one-shot HSE06 on r²SCAN+rVV10 orbitals and geometries gives a vacuum-separated ZrO2 (011) slab containing 8 cation planes and constructed from the non-centrosymmetric orthorhombic structure (space group Pca2_1) (P ∥ c, 1 H2O(ads) per face, 38 Å² cell) (remark: not checked against measurements; it may have no barrier to the lower form; sensitive to the arrangement of H; only metastable; the k-mesh can miss a band edge) an ionisation potential at the positive polar surface of 6.17 eV, an ionisation energy I of the surface with negative bound charge of 8.09 eV, an electron affinity of the positive polar surface of 1.70 eV, an E_vac − E_CBM at the negative polar face of 3.63 eV and a calculated band-gap energy (counting any surface states) of 4.46 eV.

one-shot HSE06 on r²SCAN+rVV10 orbitals and geometries gives a vacuum-separated HfO2 (111) slab containing 8 cation planes and constructed from the non-centrosymmetric orthorhombic structure (space group Pca2_1) (polarization along c, fluorine substituted for oxygen 2:1 on both surfaces, 4 O replaced per surface per 45 Å² cell) (remark: this method missed its lab check; the k-mesh can miss a band edge) an ionization energy (IE) from the bulk VBM at the face with positive polarization charge of 8.56 eV and an ionization energy from the bulk VBM at the negative polar surface of 10.92 eV.

r²SCAN+rVV10 gives a vacuum-separated Hf0.5Zr0.5O2 (001) slab containing 6 cation planes and constructed from the non-centrosymmetric orthorhombic structure (space group Pca2_1) (polar axis c, Hf and Zr in alternate planes, at +1.5% biaxial strain, bare, faces named by its polarization as cut) (remark: not checked against measurements; the film left that phase as it relaxed, and what it became depends on the search; the k-mesh can miss a band edge) an ionisation potential at the positive polar surface of 7.59 eV, an ionisation energy I of the surface with negative bound charge of 7.59 eV, an electron affinity of the positive polar surface of 3.55 eV, an E_vac − E_CBM at the negative polar face of 3.55 eV and a calculated band-gap energy (counting any surface states) of 4.05 eV.